DFT results

| crystal | symmetry | case | experiment | theory | result |
|---|---|---|---|---|---|
| CsCl-type TiRu | - | - | a = 3.067 Å (B2) | PBEsol | mass per unit volume 8.758 g/cm³; average nearest-neighbor distance 2.637 angstrom; lattice parameter a 3.045 angstrom; average Ti-site bond length (8 nearest neighbors) 2.637 angstrom |
| TiSnBa2O6 | No. 225 | -1% biaxial strain in the (001) plane | - | PBE | mass per unit volume 6.561 g/cm³; average nearest-neighbor distance 2.173 angstrom; shortest Ti nearest-neighbour distance 1.976 angstrom; longest Ti–neighbour distance in the first coordination sphere 2.013 angstrom; strain perpendicular to the (001) plane 0.723 % |
| Ta2LiO5 | No. 59 | - | - | PBE+D3(BJ) | mass per unit volume 7.634 g/cm³; average nearest-neighbor distance 1.958 angstrom; lattice parameter a 4.087 angstrom; unit-cell parameter b 12.26 angstrom; c 3.898 angstrom; average Ta-site bond length (first coordination sphere) 1.883 angstrom |
| rock-salt ZnTe | Fm-3m | - | ZnTe (sphalerite type, F-43m): density = 5.641 g/cm³ (298 K, X-ray diffraction) | PBE | mass per unit volume 6.667 g/cm³; average nearest-neighbor distance 2.886 angstrom; lattice parameter a 5.772 angstrom; average Zn-site bond length (6 nearest neighbors) 2.886 angstrom |
| SnMoTe4 | P2/m | - | - | r2SCAN+rVV10 | mass per unit volume 6.915 g/cm³; average nearest-neighbor distance 2.763 angstrom; lattice parameter a 6.246 angstrom; unit-cell parameter b 3.725 angstrom; c 7.509 angstrom; cell angle beta (conventional cell) 94.71 ° |
| NbTaN2 | No. 44 | - | - | PBEsol | mass per unit volume 11.78 g/cm³; average nearest-neighbor distance 2.214 angstrom |
| InAgSb2 | No. 12 | - | - | PBE | mass per unit volume 7.524 g/cm³; average nearest-neighbor distance 3.032 angstrom; lattice parameter a 12.53 angstrom; unit-cell parameter b 3.255 angstrom; c 5.642 angstrom; cell angle beta (conventional cell) 116.6 ° |
| BaSb2 | C2/m | - | - | PBE | mass per unit volume 5.682 g/cm³; average nearest-neighbor distance 3.232 angstrom; lattice parameter a 8.932 angstrom; unit-cell parameter b 5.145 angstrom; c 4.844 angstrom; cell angle beta (conventional cell) 90.24 ° |
| MoTi | No. 166 | - | - | PBEsol | mass per unit volume 7.608 g/cm³; average nearest-neighbor distance 2.658 angstrom; lattice parameter a 2.997 angstrom; average Ti-site bond length (6 nearest neighbors) 2.658 angstrom |
| AgCuPd2 | No. 12 | - | - | PBE | mass per unit volume 10.55 g/cm³; average nearest-neighbor distance 2.709 angstrom; lattice parameter a 9.186 angstrom; unit-cell parameter b 2.798 angstrom; c 4.803 angstrom; cell angle beta (conventional cell) 101.7 ° |
| CsCl-type RuSi | - | - | density = 8.5 g/cm³ (β, B2), a = 2.909 Å (CsCl type) | PBEsol | mass per unit volume 8.698 g/cm³; average nearest-neighbor distance 2.521 angstrom; lattice parameter a 2.911 angstrom; average Si-site bond length (8 nearest neighbors) 2.521 angstrom |
| AuAgS | No. 63 | - | AuAgS (petrovskaite): density = 9.44 g/cm³ (X-ray density) | LDA | mass per unit volume 9.874 g/cm³; average nearest-neighbor distance 2.382 angstrom; lattice parameter a 4.458 angstrom; unit-cell parameter b 6.997 angstrom; c 7.266 angstrom; average Au-site bond length (3 nearest neighbors) 2.478 angstrom |
| HgNiF3 | No. 221 | spins alternating (111) planes | - | PBEsol | mass per unit volume 8.320 g/cm³; average nearest-neighbor distance 2.156 angstrom |
| Ru3NbZr2Si3 | No. 38 | - | - | PBEsol | mass per unit volume 8.039 g/cm³; average nearest-neighbor distance 2.538 angstrom; lattice parameter a 3.678 angstrom; unit-cell parameter b 11.22 angstrom; c 6.633 angstrom; average Nb-site bond length (11 nearest neighbors) 2.833 angstrom |
| HfN | No. 194 | - | HfN (NaCl type, Fm-3m): density = 13.6 g/cm³ | PBEsol | mass per unit volume 13.95 g/cm³; lattice parameter a 3.131 angstrom; average Hf-site bond length (6 nearest neighbors) 2.256 angstrom |
| GaInSb2 | No. 156 | - | - | PBEsol | mass per unit volume 5.628 g/cm³; average nearest-neighbor distance 2.698 angstrom; lattice parameter a 4.452 angstrom; c 7.358 angstrom; average Sb-site bond length (4 nearest neighbors) 2.739 angstrom |
| Al6GaAs6P | No. 160 | - | - | PBE | mass per unit volume 3.647 g/cm³; average nearest-neighbor distance 2.460 angstrom; lattice parameter a 4.031 angstrom; c 69.14 angstrom; average P-site bond length (4 nearest neighbors) 2.427 angstrom |
| Bi2Se3 | No. 71 | - | Bi2Se3 (tetradymite, R-3m): density = 7.51 g/cm³ | PBE+D3(BJ) | mass per unit volume 8.040 g/cm³; average nearest-neighbor distance 2.939 angstrom; lattice parameter a 4.000 angstrom; unit-cell parameter b 5.962 angstrom; c 22.69 angstrom; min. NN distance for Bi 2.884 angstrom |
| Ni2PtCo | No. 47 | - | - | PBEsol | mass per unit volume 13.17 g/cm³; average nearest-neighbor distance 2.460 angstrom; lattice parameter a 2.586 angstrom; unit-cell parameter b 3.517 angstrom; c 5.149 angstrom; average Co-site bond length (12 nearest neighbors) 2.519 angstrom |
| fcc Ni | - | spins alternating (111) planes | Ni (fcc, Fm-3m): density = 8.9 g/cm³ (298 K) | PBE | mass per unit volume 8.995 g/cm³; average nearest-neighbor distance 2.482 angstrom |
| Mg4Ba | No. 139 | - | - | PBEsol | mass per unit volume 2.515 g/cm³; average nearest-neighbor distance 3.165 angstrom; lattice parameter a 4.767 angstrom; c 13.63 angstrom; average Mg-site bond length (first coordination sphere) 3.044 angstrom |
| SnHfS2Se2 | No. 156 | - | - | rVV10 | mass per unit volume 5.787 g/cm³; average nearest-neighbor distance 2.649 angstrom; lattice parameter a 3.777 angstrom; c 12.06 angstrom; average Hf-site bond length (6 nearest neighbors) 2.648 angstrom |
| Ga3NPAs | No. 156 | - | - | r²SCAN | mass per unit volume 5.079 g/cm³; average nearest-neighbor distance 2.186 angstrom; lattice parameter a 3.703 angstrom; c 18.11 angstrom; average Ga-site bond length (first coordination sphere) 2.262 angstrom |
| Al2InB3N6 | No. 187 | - | - | r2SCAN+D3(BJ) | mass per unit volume 2.976 g/cm³; average nearest-neighbor distance 1.731 angstrom; lattice parameter a 2.998 angstrom; c 20.45 angstrom; average In-site bond length (3 nearest neighbors) 1.731 angstrom |